Simulation summary

Compound & Case & Theory & Remark & Result \\
\hline
TiN (100), bare & tricarbonyl(1,3-cyclohexadiene)ruthenium adsorbed on a full inhibitor layer of 3-hexyne (bound by hexyne → C6H9* + ½ H2; 2.8 per nm²), 1.78 nm² cell & r²SCAN+rVV10 & not checked against measurements & molecular adsorption energy (negative if bound) -0.58 eV \\
amorphous HfO$_{2}$ film surface with an areal OH density of 6.7/nm² & HfCl4 adsorbed on a full inhibitor layer of benzoic acid (bound by PhCOOH + OH* → C7H5O2* + H2O; 5.0 per nm²), 1.19 nm² cell & r²SCAN+rVV10 & one patch of a glass that a learned potential made & shortest distance from the molecule's Hf to an inhibitor's H 3.17 Å; height of the precursor's Hf above the undisturbed layer's top heavy atom 0.8 Å; net Bader charge of the adsorbed molecule 0.00 e \\